DFT results

1. PdAuSn8 (space group C222, #21), +3% [010] uniaxial strain: revPBE atomic volume 26.7 Å3/atom
2. Hf2AuCuSi4 (space group P-4m2): PBEsol D_calc 9.741 g cm⁻³, mean nearest-neighbor separation 2.608 angstrom, a-axis lattice constant 3.711 angstrom, unit-cell parameter c 9.034 angstrom, mean bond length between the Hf site and its 12 nearest neighbours 2.857 angstrom
3. CaHf2W2S6 (space group P4/mmm, #123), at 10 GPa: PBEsol atomic volume 17.4 Å3/atom
4. TiW (space group Pm-3m): PET-OMAD-S (machine-learned potential) atomic volume 15.5 Å3/atom
5. Na2Mn3VO8 (space group R-3m, #166): PBEsol a-axis lattice constant 5.936 angstrom, unit-cell parameter c 14.70 angstrom, D_calc 4.329 g cm⁻³, mean nearest-neighbor separation 1.970 angstrom, shortest V–X distance (X in the first shell) 1.972 angstrom, d_max from V to its first coordination shell 1.972 angstrom
6. In3AlO6 (space group R3), +1.6% biaxial strain in the (0001) plane, other dimensions held: PBEsol average electron effective mass 0.19 m_e
7. HfGeSi4N8 (space group Pm, #6), +0.75% [010] uniaxial strain: PBEsol elastic strain energy 0.752 meV per atom, uniaxial stress σ (positive in tension) 2.851 GPa
8. AlTiGeN (space group P-6m2, #187), at 6 GPa: rev-vdW-DF2 near-Fermi-level density of states (DOS, window half-width ≈ 0.2 eV) 0.285 states/eV per atom
9. normal spinel Mg2SnO4 (space group Fd-3m): LDA E_form -2.59 eV atom⁻¹
10. Mo3ReS8 (space group Imm2, #44), (010) biaxial strain, ε = +1.5%: PBE+D3(BJ) near-Fermi-level density of states (DOS, window half-width ≈ 0.4 eV) 0.259 states/eV per atom, elastic strain energy 4.938 meV per atom, average of the two in-plane principal stresses (tension taken as positive) 3.156 GPa
11. SnGe3 (space group P-4m2, #115), (100) biaxial strain, ε = -1%: GFN1-xTB (tight binding) atomic volume 25.8 Å3/atom
12. Zr2TiPdSi4 (space group Pm, #6), ε = +4.5% along [001], all other strain components zero: r2SCAN mean nearest-neighbor separation 2.583 angstrom, shortest Si–X distance (X in the first shell) 2.493 angstrom, d_max from Si to its first coordination shell 3.482 angstrom